We ran r2SCAN on Ti segregated to the coincidence interface between Ru(0001) and N-terminated TaN(0001) in the WC structure (preferred site, area per solute 1.01 nm², surface cell ratio 16:13, relative rotation 13.9°, residual TaN strain 2.2% / 2.2%) (remark: an idealized interface, with no sites tried inside the TaN) and found that its smallest Ti-N spacing around the Ti solute is 2.02 Å, its smallest Ti-Ru spacing around the Ti solute is 2.64 Å, its atoms-in-molecules (AIM) charge of the Ti solute atom is 1.66 e and its Voronoi volume of the Ti solute is 12.4 Å3.